CdPdRhZn (space group F-43m, #216); DFT (r2SCAN); density ρ: 10.64 g/cm3; mean NN distance: 2.697 Å; length of lattice vector a: 6.229 Å; average distance from the Cd site to its 8 nearest neighbors: 2.697 Å
CuGeInS₄ (space group I-4, #82), fixed CuInSiS₄ cell; HSE12s; calculated min. direct gap: 2.721 eV